Simulation summary

## amorphous InGaZnO4 surface carrying 6.9 × 10¹⁴ OH/cm², band of the Ga-O stretch of OH bonded to Ga (2 modes per cell) at the reacting site after the step O-HfCl3* + H2O → O-HfCl2(OH)* + HCl (earlier: HfCl4 binds at O-H and loses Cl as HCl), cell area 1.2 nm²
r²SCAN+rVV10 results
remark: not checked against measurements; one small patch, and a learned potential made the glass; other bonds also changed, which the equation doesn't show; the product may have lower forms
infrared intensity I⊥ (per cell, field perpendicular to the surface plane): 18 km/mol

## (0001)-oriented α-Al2O3 with its surface hydroxylated to 15.3 bridging OH per nm², Ti atom (in ClTi; bonded to Cl, and to 3 O of the surface) of the adsorbed product of the step O-H* + (O)2TiCl2* → (O)3TiCl* + HCl (earlier: TiCl4 binds at O-H and loses Cl as HCl, then the grafted group loses Cl as HCl to another O-H), areal coverage of 0.73 per square nanometer
r²SCAN on r²SCAN+rVV10 geometries results
remark: the product may have lower forms; less sure, as electrons probably drifted into a level that the hole pulls down
final-state partial charge on Ti from Bader analysis, including the charge of the core hole: 1.97 e
increase in the adsorbate's Bader electron population with the core hole (an overestimate of the charge transfer): 0.95

## nitrided SiO2 on Si(001), Si atom (bonded to 1 Cl at 2.06 Å and 3 Si at 2.34 to 2.39 Å; bonded to the added Cl; 1.4 Å into the Si from the interface) at a Si dangling bond (backed by three Si) with added Cl (charge 0; 0.4 Å into the Si from the interface) in a stack
PBEsol ΔSCF on HSE06 geometries results
remark: atoms' shifts narrowly missed their lab check; one small model of the interface; the frozen core made Si's shifts 12% too large in test molecules
ΔBE (Si 2p, same atom, with defect minus without): 0.68 eV
Si 2p ΔBE, initial-state part (with defect minus without, same atom): 0.71 eV
ΔEB^final(Si 2p), screening term only, vs. the same atom without the defect: -0.03 eV

## Ir in Fm-3m, no. 225, decohesion at a (111) layer of iron atoms substituting for iridium, Fe areal density 3.91 nm⁻², i.e. 1 per 4 in-plane primitive cells, uncharged cell, interlayer spacing 2.22 Å at the cut
r²SCAN results
remark: this method missed its lab check
change in relaxed ideal work of fracture per Fe atom (energy at the new surface minus that in the bulk, negative if embrittling): 0.12 eV
relative change in relaxed work of separation with respect to the pure crystal: 1.5 %